At the r²SCAN level, tetragonal YbRu2As2 [I4/mmm] shows a r2SCAN electron-phonon resistivity at 300 K in the lowest-resistivity direction of 11.70 μΩ-cm, a resistivity anisotropy ρ_max/ρ_min (r2SCAN) of 1.86, a Ziman resistivity ρ_e-ph at T = 77 K (r²SCAN) of 2.92 μΩ-cm, a r2SCAN phonon-limited TCR at 300 K of 0.358 % per K, an electron transport lifetime τ_tr at 300 K (Drude model, r2SCAN) of 25.4 fs and a r2SCAN plasma frequency of 3.38 eV.

At the r²SCAN level, ThGe [Fm-3m] shows a r2SCAN electron-phonon resistivity at 300 K in the lowest-resistivity direction of 37.26 μΩ-cm, a resistivity anisotropy ρ_max/ρ_min (r2SCAN) of 1, a Ziman resistivity ρ_e-ph at T = 77 K (r²SCAN) of 6.05 μΩ-cm, a r2SCAN phonon-limited TCR at 300 K of 0.36 % per K, an electron momentum relaxation time at 300 K (Drude model) of 55.7 fs and a r2SCAN plasma frequency of 1.54 eV.

According to r²SCAN, tetragonal ZrNiAl5 [P4/mmm] has a r2SCAN electron-phonon resistivity at 300 K in the lowest-resistivity direction of 14.68 μΩ-cm, a resistivity anisotropy ρ_max/ρ_min (r2SCAN) of 2.18, a Ziman resistivity ρ_e-ph at T = 77 K (r²SCAN) of 2.01 μΩ-cm, a r2SCAN phonon-limited TCR at 300 K of 0.38 % per K, an electron transport lifetime τ_tr at 300 K (Drude model, r2SCAN) of 11.9 fs and a r2SCAN plasma frequency of 4.80 eV.

At the r²SCAN level, cubic Sc2RuPd [Fm-3m] shows a r2SCAN electron-phonon resistivity at 300 K in the lowest-resistivity direction of 4.98 μΩ-cm, a resistivity anisotropy ρ_max/ρ_min (r2SCAN) of 1, a Ziman resistivity ρ_e-ph at T = 77 K (r²SCAN) of 0.70 μΩ-cm, a r2SCAN phonon-limited TCR at 300 K of 0.37 % per K, an electron momentum relaxation time at 300 K (Drude model) of 55.3 fs and a r2SCAN plasma frequency of 4.21 eV.

At the r²SCAN level, half-Heusler MgCuSb shows a r2SCAN electron-phonon resistivity at 300 K in the lowest-resistivity direction of 25.88 μΩ-cm, a resistivity anisotropy ρ_max/ρ_min (r2SCAN) of 1, a Ziman resistivity ρ_e-ph at T = 77 K (r²SCAN) of 4.33 μΩ-cm, a r2SCAN phonon-limited TCR at 300 K of 0.358 % per K, an electron transport lifetime τ_tr at 300 K (Drude model, r2SCAN) of 39.6 fs and a r2SCAN plasma frequency of 2.18 eV.

According to r²SCAN, KRh2As2 [I4/mmm] has a r2SCAN electron-phonon resistivity at 300 K in the lowest-resistivity direction of 16.84 μΩ-cm, a resistivity anisotropy ρ_max/ρ_min (r2SCAN) of 8.58, a ρ_ph(77 K) from Ziman's resistivity formula of 3.87 μΩ-cm, a r2SCAN phonon-limited TCR at 300 K of 0.36 % per K, an electron transport lifetime τ_tr at 300 K (Drude model, r2SCAN) of 17.7 fs and a r2SCAN plasma frequency of 3.40 eV.

At the r²SCAN level, K2PdC6Sb2 [P-3m1] shows a r2SCAN electron-phonon resistivity at 300 K in the lowest-resistivity direction of 14.51 μΩ-cm, a resistivity anisotropy ρ_max/ρ_min (r2SCAN) of 62.50, a Ziman resistivity ρ_e-ph at T = 77 K (r²SCAN) of 3.83 μΩ-cm, a r2SCAN phonon-limited TCR at 300 K of 0.452 % per K, an electron transport lifetime τ_tr at 300 K (Drude model, r2SCAN) of 18.3 fs and a r2SCAN plasma frequency of 3.52 eV.

At the r²SCAN level, LiPtSb [F-43m] shows a r2SCAN electron-phonon resistivity at 300 K in the lowest-resistivity direction of 12.37 μΩ-cm.

At the r²SCAN level, YThSbTe [P4/mmm] shows a r2SCAN electron-phonon resistivity at 300 K in the lowest-resistivity direction of 31.04 μΩ-cm, a resistivity anisotropy ρ_max/ρ_min (r2SCAN) of 1.08, a Ziman resistivity ρ_e-ph at T = 77 K (r²SCAN) of 7.11 μΩ-cm, a r2SCAN phonon-limited TCR at 300 K of 0.342 % per K, an electron transport lifetime τ_tr at 300 K (Drude model, r2SCAN) of 6.1 fs and a r2SCAN plasma frequency of 4.93 eV.

According to r²SCAN, NaAu2 [Fd-3m] has a r2SCAN electron-phonon resistivity at 300 K in the lowest-resistivity direction of 10.88 μΩ-cm, a resistivity anisotropy ρ_max/ρ_min (r2SCAN) of 1, a Ziman resistivity ρ_e-ph at T = 77 K (r²SCAN) of 2.44 μΩ-cm, a r2SCAN phonon-limited TCR at 300 K of 0.34 % per K, an electron transport lifetime τ_tr at 300 K (Drude model, r2SCAN) of 13.3 fs and a r2SCAN plasma frequency of 5.81 eV.

According to r²SCAN, tetragonal TaSiTe [P4/nmm] has a r2SCAN electron-phonon resistivity at 300 K in the lowest-resistivity direction of 22.29 μΩ-cm, a resistivity anisotropy ρ_max/ρ_min (r2SCAN) of 6.73, a Ziman resistivity ρ_e-ph at T = 77 K (r²SCAN) of 5.18 μΩ-cm, a r2SCAN phonon-limited TCR at 300 K of 0.366 % per K, an electron transport lifetime τ_tr at 300 K (Drude model, r2SCAN) of 13.7 fs and a r2SCAN plasma frequency of 3.39 eV.

At the r²SCAN level, cubic NiGaSi [F-43m] shows a r2SCAN electron-phonon resistivity at 300 K in the lowest-resistivity direction of 7.39 μΩ-cm, a resistivity anisotropy ρ_max/ρ_min (r2SCAN) of 1, a ρ_ph(77 K) from Ziman's resistivity formula of 0.91 μΩ-cm, a r2SCAN phonon-limited TCR at 300 K of 0.38 % per K, an electron transport lifetime τ_tr at 300 K (Drude model, r2SCAN) of 11.1 fs and a r2SCAN plasma frequency of 7.73 eV.

At the r²SCAN level, hexagonal CaZnSi [P63/mmc] shows a r2SCAN electron-phonon resistivity at 300 K in the lowest-resistivity direction of 67.25 μΩ-cm, a resistivity anisotropy ρ_max/ρ_min (r2SCAN) of 1.88, a Ziman resistivity ρ_e-ph at T = 77 K (r²SCAN) of 10.64 μΩ-cm, a r2SCAN phonon-limited TCR at 300 K of 0.37 % per K, an electron transport lifetime τ_tr at 300 K (Drude model, r2SCAN) of 27.3 fs and a r2SCAN plasma frequency of 1.50 eV.

According to r²SCAN, CaAg2 [Fd-3m] has a r2SCAN electron-phonon resistivity at 300 K in the lowest-resistivity direction of 12.80 μΩ-cm, a resistivity anisotropy ρ_max/ρ_min (r2SCAN) of 1, a Ziman resistivity ρ_e-ph at T = 77 K (r²SCAN) of 2.66 μΩ-cm, a r2SCAN phonon-limited TCR at 300 K of 0.344 % per K, an electron transport lifetime τ_tr at 300 K (Drude model, r2SCAN) of 14.0 fs and a r2SCAN plasma frequency of 5.22 eV.

According to r²SCAN, cubic LiMgIrZn [F-43m] has a r2SCAN electron-phonon resistivity at 300 K in the lowest-resistivity direction of 6.31 μΩ-cm, a resistivity anisotropy ρ_max/ρ_min (r2SCAN) of 1, a Ziman resistivity ρ_e-ph at T = 77 K (r²SCAN) of 1.10 μΩ-cm, a r2SCAN phonon-limited TCR at 300 K of 0.36 % per K, an electron transport lifetime τ_tr at 300 K (Drude model, r2SCAN) of 19.1 fs and a r2SCAN plasma frequency of 6.37 eV.

At the r²SCAN level, LiYNi2As2 [P-3m1] shows a r2SCAN electron-phonon resistivity at 300 K in the lowest-resistivity direction of 19.28 μΩ-cm.

At the r²SCAN level, BaCu6P2 [P4/mmm] shows a r2SCAN electron-phonon resistivity at 300 K in the lowest-resistivity direction of 16.21 μΩ-cm.

At the r²SCAN level, hexagonal Sc2AsTe [P63/mmc] shows a r2SCAN electron-phonon resistivity at 300 K in the lowest-resistivity direction of 18.57 μΩ-cm, a resistivity anisotropy ρ_max/ρ_min (r2SCAN) of 9.23, a Ziman resistivity ρ_e-ph at T = 77 K (r²SCAN) of 3.28 μΩ-cm, a r2SCAN phonon-limited TCR at 300 K of 0.38 % per K, an electron transport lifetime τ_tr at 300 K (Drude model, r2SCAN) of 17.3 fs and a r2SCAN plasma frequency of 3.27 eV.

According to r²SCAN, orthorhombic HoNiSi3 [Cmmm] has a r2SCAN electron-phonon resistivity at 300 K in the lowest-resistivity direction of 18.21 μΩ-cm, a resistivity anisotropy ρ_max/ρ_min (r2SCAN) of 4.34, a Ziman resistivity ρ_e-ph at T = 77 K (r²SCAN) of 3.70 μΩ-cm, a phonon-limited TCR at 300 K of 0.374 % per K, an electron transport lifetime τ_tr at 300 K (Drude model, r2SCAN) of 9.9 fs and a r2SCAN plasma frequency of 4.29 eV.

According to r²SCAN, tetragonal BaIr2P2 [I4/mmm] has a r2SCAN electron-phonon resistivity at 300 K in the lowest-resistivity direction of 35.97 μΩ-cm, a resistivity anisotropy ρ_max/ρ_min (r2SCAN) of 1.12, a Ziman resistivity ρ_e-ph at T = 77 K (r²SCAN) of 6.08 μΩ-cm, a r2SCAN phonon-limited TCR at 300 K of 0.37 % per K, an electron transport lifetime τ_tr at 300 K (Drude model, r2SCAN) of 7.0 fs and a r2SCAN plasma frequency of 4.33 eV.

According to r²SCAN, tetragonal HfCuAl2 [P4/mmm] has a r2SCAN electron-phonon resistivity at 300 K in the lowest-resistivity direction of 9.93 μΩ-cm, a resistivity anisotropy ρ_max/ρ_min (r2SCAN) of 1.28, a Ziman resistivity ρ_e-ph at T = 77 K (r²SCAN) of 1.81 μΩ-cm, a r2SCAN phonon-limited TCR at 300 K of 0.368 % per K, an electron transport lifetime τ_tr at 300 K (Drude model, r2SCAN) of 15.6 fs and a r2SCAN plasma frequency of 5.20 eV.

At the r²SCAN level, Mg2Ti2CO3 [R-3m] shows a r2SCAN electron-phonon resistivity at 300 K in the lowest-resistivity direction of 22.72 μΩ-cm, a resistivity anisotropy ρ_max/ρ_min (r2SCAN) of 784.13, a Ziman resistivity ρ_e-ph at T = 77 K (r²SCAN) of 1.89 μΩ-cm, a r2SCAN phonon-limited TCR at 300 K of 0.45 % per K, an electron transport lifetime τ_tr at 300 K (Drude model, r2SCAN) of 9.2 fs and a r2SCAN plasma frequency of 3.96 eV.

According to r²SCAN, cubic Li3WAl4 [Im-3m] has a r2SCAN electron-phonon resistivity at 300 K in the lowest-resistivity direction of 24.97 μΩ-cm, a resistivity anisotropy ρ_max/ρ_min (r2SCAN) of 1, a Ziman resistivity ρ_e-ph at T = 77 K (r²SCAN) of 3.66 μΩ-cm, a r2SCAN phonon-limited TCR at 300 K of 0.376 % per K, an electron transport lifetime τ_tr at 300 K (Drude model, r2SCAN) of 7.3 fs and a r2SCAN plasma frequency of 5.17 eV.

According to r²SCAN, cubic Ta2MoTc [Fm-3m] has a r2SCAN electron-phonon resistivity at 300 K in the lowest-resistivity direction of 5.42 μΩ-cm.